Computed values

compound & symmetry & case & theory & remark & result \\
\hline
diamond cubic Si & - & carbon–nitrogen defect pair (C$_\text{i}$–N$_\text{i}$), total spin moment of 1 μB in the 0 charge state and 0 μB in the -1 charge state & HISS + one-dimensional multiphonon theory with HSE06 coupling & other routes probably dominate; such values missed their lab check badly, and real capture can be far faster & direct multiphonon electron capture cross-section at 300 K, charge state 0 1.5e-15 cm² \\
cubic In$_{2}$O$_{3}$ & - & magnesium dopant on an indium site (Mg$_\text{In}$), In site with 6 O ligands, mean bond length 2.19 Å, net spin moment 1 μB when the charge is 0 and 0 μB when it is -1, metastable geometry at charge -1 & HISS + one-dimensional multiphonon theory with HSE06 coupling & the same atoms are lower as another defect; the carrier changes its orbital on the way; the host also self-traps holes; from an extrapolated curve; near or past the s-wave limit, so it only shows fast capture; such values missed their lab check badly, and real capture can be far faster & direct multiphonon-emission cross section for valence-band hole capture at 300 K, q = -1 2.8e-13 cm² \\
monoclinic HfO$_{2}$ & - & carbon–vacancy defect pair (C$_\text{O}$–Va$_\text{O}$), on O bonded to 4 Hf at 2.20 Å on average and O bonded to 3 Hf at 2.08 Å on average, magnetization 0 μB per cell at charge +2 and 1 μB per cell at charge +1, not the lowest-energy form at charge +1 & r²SCAN + one-dimensional multiphonon theory with HSE06 coupling & it has rearranged away from the named sites; one charge is never the lowest (negative U); one vibration describes it poorly; from an extrapolated curve; near or past the s-wave limit, so it only shows fast capture; such values missed their lab check badly, and real capture can be far faster & direct multiphonon electron capture cross-section at 300 K, charge state +2 3.1e-13 cm² \\
HfZrO4 & Pc & Ga on Hf's site next to a vacancy of O, on the O site with 2 Hf + 1 Zr neighbours at a mean 2.11 Å, net spin 1 μB at charge +2 and 0 μB at charge +1 & DD-r²SCAN + one-dimensional multiphonon theory with HSE06 coupling & the host also self-traps holes; from an extrapolated curve; such values missed their lab check badly, and real capture can be far faster & direct multiphonon-emission cross section for valence-band hole capture at 300 K, q = +1 9.2e-17 cm² \\
hexagonal La2O3 & P-3m1 & Cu on La's site, net spin 1 μB at charge +1 and 0 μB at charge 0 & HSE06 + one-dimensional multiphonon theory & it has rearranged away from the named sites; the same atoms are lower as another defect; the host also self-traps holes; from an extrapolated curve; such values missed their lab check badly, and real capture can be far faster & direct multiphonon-emission cross section for valence-band hole capture at 300 K, q = 0 2.3e-15 cm²; direct multiphonon-emission cross section for valence-band hole capture at 150 K, q = 0 2.8e-15 cm²; direct multiphonon-emission cross section for valence-band hole capture at 450 K, q = 0 2e-15 cm²; hole capture coefficient C$_{p}$ at 300 K by direct multiphonon capture, initial charge state 0 1.8e-08 cm³/s; E$_{a}$(σ$_{p}$) near 300 K, q = 0 before capture -0.01 eV \\
alpha-quartz SiO2 & P3221 & C on O's site next to interstitial K, net spin 2 μB at charge +1 and 1 μB at charge 0, in a metastable form at charge 0 & r²SCAN + one-dimensional multiphonon theory with HSE06 coupling & the carrier changes its orbital on the way; from an extrapolated curve; other routes probably dominate; such values missed their lab check badly, and real capture can be far faster & direct multiphonon electron capture cross-section at 300 K, charge state +1 7e-22 cm² \\
zinc-blende GaAs & F-43m & Zn on Ga's site next to a vacancy of Ga, net spin 2 μB at charge 0 and 1 μB at charge -1 & r²SCAN + one-dimensional multiphonon theory with HSE06 coupling & the same atoms are lower as another defect; it has rearranged away from the named sites; the spin is unsure; one vibration describes it poorly; such values missed their lab check badly, and real capture can be far faster & direct multiphonon electron capture cross-section at 300 K, charge state 0 1.2e-16 cm² \\
monoclinic Ga$_{2}$O$_{3}$ & - & titanium dopant on a gallium site (Ti$_\text{Ga}$), 6-coordinate Ga site, mean Ga–O bond length 2.00 Å, spin-only moments 0 μB (charge +1) and 1 μB (charge 0) & HSE06 + one-dimensional multiphonon theory & other routes probably dominate; such values missed their lab check badly, and real capture can be far faster & direct multiphonon electron capture cross-section at 300 K, charge state +1 1.1e-15 cm²; direct multiphonon electron capture cross-section at 150 K, charge state +1 2.1e-15 cm²; direct multiphonon electron capture cross-section at 450 K, charge state +1 8.2e-16 cm²; electron trapping coefficient at 300 K via direct multiphonon emission, trap charge state +1 prior to capture 2.6e-08 cm³/s; thermal activation energy of σ$_{n}$ near 300 K, electron capture at q = +1 -0.02 eV \\
anatase (O$_{2}$Ti) & - & nitrogen dopant on an oxygen site (N$_\text{O}$), total spin moment of 2 μB in the +3 charge state and 1 μB in the +2 charge state, with a metastable structure in the +3 charge state & HSE06 + one-dimensional multiphonon theory & one charge is never the lowest (negative U); one vibration describes it poorly; other routes probably dominate; depends on where the coupling is taken; such values missed their lab check badly, and real capture can be far faster & direct multiphonon electron capture cross-section at 300 K, charge state +3 1.1e-17 cm²; direct multiphonon electron capture cross-section at 150 K, charge state +3 1.1e-17 cm²; direct multiphonon electron capture cross-section at 450 K, charge state +3 1.3e-17 cm²; electron trapping coefficient at 300 K via direct multiphonon emission, trap charge state +3 prior to capture 1.3e-10 cm³/s; thermal activation energy of σ$_{n}$ near 300 K, electron capture at q = +3 0.01 eV \\
β-N$_{4}$Si$_{3}$ & P6$_{3}$/m, No. 176 & carbon–hafnium defect pair (C$_\text{Si}$–Hf$_\text{Si}$), total spin moment of 1 μB in the -1 charge state and 0 μB in the -2 charge state & HSE06 + one-dimensional multiphonon theory & it has rearranged away from the named sites; the carrier changes its orbital on the way; one vibration describes it poorly; such values missed their lab check badly, and real capture can be far faster & direct multiphonon electron capture cross-section at 300 K, charge state -1 1.1e-16 cm²; direct multiphonon electron capture cross-section at 150 K, charge state -1 1.5e-17 cm²; direct multiphonon electron capture cross-section at 450 K, charge state -1 2.7e-16 cm²; electron trapping coefficient at 300 K via direct multiphonon emission, trap charge state -1 prior to capture 1.5e-09 cm³/s; thermal activation energy of σ$_{n}$ near 300 K, electron capture at q = -1 0.07 eV \\
cubic O$_{3}$Sc$_{2}$ & Ia-3, No. 206 & fluorine dopant on an oxygen site (F$_\text{O}$), total spin moment of 1 μB in the 0 charge state and 0 μB in the -1 charge state & DD-r²SCAN + one-dimensional multiphonon theory with HSE06 coupling & such values missed their lab check badly, and real capture can be far faster & direct multiphonon electron capture cross-section at 300 K, charge state 0 8.5e-16 cm² \\
4H-CSi & - & silicon–vacancy defect pair (Si$_\text{C}$–Va$_\text{C}$), hexagonal and quasi-cubic C sites, net spin 1 μB at charge +1 and 0 μB at charge 0, metastable configuration at charge +1 & HSE06 + one-dimensional multiphonon theory & other routes probably dominate; such values missed their lab check badly, and real capture can be far faster & direct multiphonon electron capture cross-section at 300 K, charge state +1 4.3e-20 cm²; direct multiphonon electron capture cross-section at 150 K, charge state +1 2.1e-20 cm²; direct multiphonon electron capture cross-section at 450 K, charge state +1 1.3e-19 cm²; electron trapping coefficient at 300 K via direct multiphonon emission, trap charge state +1 prior to capture 8.4e-13 cm³/s; thermal activation energy of σ$_{n}$ near 300 K, electron capture at q = +1 0.05 eV \\